With PBEsol on HSE06 geometries, we obtain for Bi on Hf's site in monoclinic HfO2 (space group P21/c) (charge 0, spin 1/2, about C1 symmetry, nucleus: O with 2 Hf at 2.06 to 2.07 Å and 1 Bi at 2.19 Å, 2.19 Å from the atom with the most spin) (remark: this charge is never the stable one) an isotropic ¹⁷O hyperfine coupling a of -11.4 MHz, an axial ¹⁷O hyperfine coupling b (A∥ = a + 2b) of -12.3 MHz and a net spin on the atom (in its Voronoi cell) of 0.078 electrons.
Calculations on Si at the Zr position adjacent to Ta at the Zr position in m-zirconia (charge 0, spin 1/2, about C1 symmetry, nucleus: O with 1 Si at 1.67 Å and 2 Zr at 2.12 to 2.20 Å, 1.67 Å from the atom with the most spin) with DD-PBE0 on HSE06 geometries (remark: this charge is never the stable one) yield an isotropic ¹⁷O hyperfine coupling a of -47.4 MHz, an axial ¹⁷O hyperfine coupling b (A∥ = a + 2b) of -9.19 MHz, a quadrupole coupling eQVzz/h of ¹⁷O of -2.86 MHz and a net spin on the atom (in its Voronoi cell) of 0.054 electrons.
Calculations on N on O's site next to S on O's site in wurtzite ZnO (space group P63mc) (charge +2, spin 1/2, about C1 symmetry, nucleus: O with 4 Zn at 1.95 to 2.00 Å, 3.85 Å from the atom with the most spin) with HSE06 yield an isotropic ¹⁷O hyperfine coupling a of -14.0 MHz, an axial ¹⁷O hyperfine coupling b (A∥ = a + 2b) of -6.52 MHz, a quadrupole coupling eQVzz/h of ¹⁷O of -1.04 MHz, a field-gradient asymmetry η of 0.24, a net spin on the atom (in its Voronoi cell) of 0.040 electrons and a net s spin on the atom (in its PAW sphere) of 0.002 electrons.
With DD-PBE0 on HSE06 geometries, we obtain for Ag at the Ti position in rutile titanium dioxide (space group No. 136) (charge -2, spin 1/2, about C2h symmetry, nucleus: O with 2 Ti at 1.85 Å and 1 Ag at 2.12 Å, 2.12 Å from the atom with the most spin, mean of 2 alike) an isotropic ¹⁷O hyperfine coupling a of -36.6 MHz, an axial ¹⁷O hyperfine coupling b (A∥ = a + 2b) of -6.94 MHz, a quadrupole coupling eQVzz/h of ¹⁷O of -2.69 MHz and a net spin on the atom (in its Voronoi cell) of 0.044 electrons.
Calculations on H in an interstitial position adjacent to interstitial O in cubic yttrium oxide (space group No. 206) (charge 0, spin 1/2, about C1 symmetry, nucleus: O with 1 O at 2.23 Å and 4 Y at 2.25 to 2.35 Å, 2.23 Å from the atom with the most spin) with HSE06 (remark: this charge is never the stable one) yield an isotropic ¹⁷O hyperfine coupling a of -66.7 MHz, an axial ¹⁷O hyperfine coupling b (A∥ = a + 2b) of -53.0 MHz, a quadrupole coupling eQVzz/h of ¹⁷O of -5.05 MHz, a field-gradient asymmetry η of 0.28, a net spin on the atom (in its Voronoi cell) of 0.327 electrons and a net s spin on the atom (in its PAW sphere) of 0.010 electrons.
Calculations on Ni at the Al position in sapphire (alumina) (charge 0, spin 1/2, about C1 symmetry, nucleus: O with 1 Ni at 1.87 Å and 3 Al at 1.87 to 2.00 Å, 1.87 Å from the atom with the most spin) with HSE06 yield an isotropic ¹⁷O hyperfine coupling a of 1.48 MHz, an axial ¹⁷O hyperfine coupling b (A∥ = a + 2b) of 5.35 MHz, a quadrupole coupling eQVzz/h of ¹⁷O of -5.69 MHz, a field-gradient asymmetry η of 0.57, a net spin on the atom (in its Voronoi cell) of -0.041 electrons and a net s spin on the atom (in its PAW sphere) of -0.001 electrons.
With r²SCAN on HSE06 geometries, we obtain for As on Si's site next to S on O's site in alpha-quartz SiO2 (space group P3221) (charge 0, spin 1/2, about C1 symmetry, nucleus: O with 2 Si at 1.62 Å, 2.94 Å from the atom with the most spin) (remark: in a test radical the isotropic part was over 25% off the all-electron value) an isotropic ¹⁷O hyperfine coupling a of -6.96 MHz and an axial ¹⁷O hyperfine coupling b (A∥ = a + 2b) of -1.78 MHz.
Calculations on Sb at the Ge position adjacent to a Ge-site vacancy in tetragonal germanium dioxide (charge -2, spin 1/2, about C1 symmetry, nucleus: O with 2 Ge at 1.77 to 1.78 Å, 2.94 Å from the atom with the most spin) with HSE06 yield an isotropic ¹⁷O hyperfine coupling a of -6.61 MHz, an axial ¹⁷O hyperfine coupling b (A∥ = a + 2b) of -2.98 MHz, a net spin on the atom (in its Voronoi cell) of 0.016 electrons, a net s spin on the atom (in its PAW sphere) of 0.001 electrons and a net p spin on the atom (in its PAW sphere) of 0.014 electrons.
With r²SCAN on HSE06 geometries, we obtain for Hf on Mg's site in MgO (space group Fm-3m) (charge 0, spin 1, about C2h symmetry, nucleus: O with 5 Mg at 2.03 to 2.18 Å and 1 Hf at 2.21 Å, 2.21 Å from the atom with the most spin, mean of 2 alike) (remark: in a test radical the isotropic part was over 25% off the all-electron value) an isotropic ¹⁷O hyperfine coupling a of -17.1 MHz and an axial ¹⁷O hyperfine coupling b (A∥ = a + 2b) of -1.87 MHz.
Calculations on Sr at the Hf position adjacent to Y at the Hf position in HZO (space group No. 7) (polar orthorhombic phase, Hf and Zr in alternate (001) planes, charge 0, spin 1/2, about C1 symmetry, nucleus: O with 2 Zr at 2.07 to 2.08 Å, 1 Y at 2.25 Å and 1 Sr at 2.86 Å, 2.63 Å from the atom with the most spin) with PBEsol on HSE06 geometries (remark: a lower, rearranged state exists) yield an isotropic ¹⁷O hyperfine coupling a of -9.18 MHz, an axial ¹⁷O hyperfine coupling b (A∥ = a + 2b) of -12.2 MHz, a quadrupole coupling eQVzz/h of ¹⁷O of 1.18 MHz and a net spin on the atom (in its Voronoi cell) of 0.078 electrons.
Calculations on B at the Si position adjacent to Y at the Hf position in hafnon (hafnium silicate) (charge -1, spin 1/2, about Cs symmetry, nucleus: O with 1 B at 1.49 Å and 2 Hf at 2.21 to 2.45 Å, 2.04 Å from the atom with the most spin) with HSE06 yield an isotropic ¹⁷O hyperfine coupling a of -63.2 MHz, an axial ¹⁷O hyperfine coupling b (A∥ = a + 2b) of -77.4 MHz, a net spin on the atom (in its Voronoi cell) of 0.477 electrons, a net s spin on the atom (in its PAW sphere) of 0.011 electrons and a net p spin on the atom (in its PAW sphere) of 0.404 electrons.
With r²SCAN on HSE06 geometries, we obtain for Ag at the Ga position in monoclinic gallium oxide (charge 0, spin 1, on the Ga site with 6 O at a mean 2.00 Å, about Cs symmetry, nucleus: O with 3 Ga at 1.87 to 2.08 Å and 1 Ag at 2.12 Å, 2.12 Å from the atom with the most spin) (remark: in a test radical the isotropic part was over 25% off the all-electron value) an isotropic ¹⁷O hyperfine coupling a of -33.4 MHz and an axial ¹⁷O hyperfine coupling b (A∥ = a + 2b) of -16.2 MHz.
Calculations on Al at the Ti position adjacent to an O-site vacancy in antiferrodistortive strontium titanate (charge +2, spin 1/2, on the O site with 4 Sr and 2 Ti at a mean 2.49 Å, about C1 symmetry, nucleus: O with 2 Ti at 1.93 to 2.00 Å and 3 Sr at 2.60 to 2.81 Å, 2.89 Å from the atom with the most spin, mean of 2 alike) with r²SCAN on HSE06 geometries (remark: some of the distortion may be the host's own; in a test radical the isotropic part was over 25% off the all-electron value) yield an isotropic ¹⁷O hyperfine coupling a of -6.65 MHz and an axial ¹⁷O hyperfine coupling b (A∥ = a + 2b) of -5.14 MHz.
With r²SCAN on HSE06 geometries, we obtain for a substitutional Al atom adjacent to a substitutional O atom in diamond (carbon) (charge -2, spin 1/2, about C1 symmetry, nucleus: O with 1 C at 1.29 Å and 1 Al at 1.64 Å, part of the defect, 1.88 Å from the atom with the most spin) (remark: in a test radical the isotropic part was over 25% off the all-electron value) an isotropic ¹⁷O hyperfine coupling a of -218 MHz and an axial ¹⁷O hyperfine coupling b (A∥ = a + 2b) of -14.1 MHz.
With HSE06, we obtain for Zn at the La position in hexagonal lanthanum oxide (space group No. 164) (charge -2, spin 1/2, about Cs symmetry, nucleus: O with 5 La at 2.38 to 2.90 Å, 3.13 Å from the atom with the most spin, mean of 3 alike) (remark: this charge is never the stable one) an isotropic ¹⁷O hyperfine coupling a of -22.4 MHz, an axial ¹⁷O hyperfine coupling b (A∥ = a + 2b) of -3.77 MHz, a quadrupole coupling eQVzz/h of ¹⁷O of 1.44 MHz, a field-gradient asymmetry η of 0.05, a net spin on the atom (in its Voronoi cell) of 0.045 electrons and a net s spin on the atom (in its PAW sphere) of 0.003 electrons.
Calculations on Al at the Si position adjacent to P at the Si position in sinoite (disilicon dinitride oxide) (charge +1, spin 1/2, about C1 symmetry, nucleus: O with 2 Si at 1.61 to 1.64 Å, 2.65 Å from the atom with the most spin) with PBEsol on HSE06 geometries yield an isotropic ¹⁷O hyperfine coupling a of -5.25 MHz, an axial ¹⁷O hyperfine coupling b (A∥ = a + 2b) of -4.81 MHz, a quadrupole coupling eQVzz/h of ¹⁷O of -4.58 MHz and a net spin on the atom (in its Voronoi cell) of 0.027 electrons.